- LaIr3Ni2 (space group P6/mmm): DFT-r2SCAN a-axis lattice constant 5.277 Å, lattice parameter c 4.032 Å
- cadmium tin selenide (Cd2SnSe4) (space group #82), Ti substitutional on Sn, 1/5 substitution: DFT-HSE06 a-axis lattice constant 5.860 Å, lattice parameter c 11.88 Å, doped-site bond distance d_avg, averaged over the 4 nearest neighbours 2.395 Å, ΔV_atom/V_atom -0.567 %
- Hf2TiInC (space group P2/m), Cd substituting for In, 1 in 6: DFT-r2SCAN a-axis lattice constant 4.249 Å, cell parameter along the b axis 4.488 Å, lattice parameter c 4.509 Å, doped-site bond distance d_avg, averaged over the 12 nearest neighbours 3.123 Å, ΔV_atom/V_atom -0.117 %
- intermetallic Ir5Al6 (space group #12), Zn substitutional on Al (12-fold site), 1/18 substitution: DFT-r2SCAN a-axis lattice constant 7.214 Å, cell parameter along the b axis 12.71 Å, lattice parameter c 4.228 Å, doped-site bond distance d_avg, averaged over the 12 nearest neighbours 2.782 Å, ΔV_atom/V_atom 0.072 %